DFT results

| Formula | Case | Functional | Remark | Adsorption energy before reaction (negative if bound) [eV] |
|---|---|---|---|---|
| α-cristobalite SiO2(101) with 4.9 single silanols per nm² | reaction O-Al(iBu)2* + H2O → O-Al(iBu)(OH)* + isobutane (co-reactant's ligand exchange; following O-H* + Al(iBu)3 → O-Al(iBu)2* + isobutane; the grafted Al is bonded to one O and one OH of the surface), 1.63 nm² cell | rev-vdW-DF2//r2SCAN+rVV10 | not checked against measurements; includes a rearrangement of the surface | -0.84 |